clean Mo(110) compared with amorphous HfO2 with an OH density of 6.7 nm⁻², initial uptake of MoCl5 after the inhibitor butanal (100 Pa; a full layer wherever it stays), precursor pressure of 10 Pa / transition-state theory on optB88-vdW//r2SCAN+rVV10 (no better than guessing on published processes) (remark: r2SCAN+rVV10 missed its lab check on sticking probabilities; first steps on ideal surfaces, not a film's selectivity; one patch of a glass that a learned potential made; the limits are for a further step that takes 1 s or no time; this approach missed its lab check on selectivity; uptake on HfO2 is rough; uptake on Mo(110) is rough) / lower limit of log10 of the uptake-rate ratio Mo(110)/HfO2 at 250 °C: -3.0 / lower limit of log10 of the uptake-rate ratio Mo(110)/HfO2 at 400 °C: -6.4 / lower limit of log10 of the uptake-rate ratio Mo(110)/HfO2 at 550 °C: -8.5 / upper limit of the common logarithm of the uptake rate on Mo(110) divided by that on HfO2, 250 °C: 0.0 / upper limit of the common logarithm of the uptake rate on Mo(110) divided by that on HfO2, 400 °C: -2.0 / upper limit of the common logarithm of the uptake rate on Mo(110) divided by that on HfO2, 550 °C: -2.4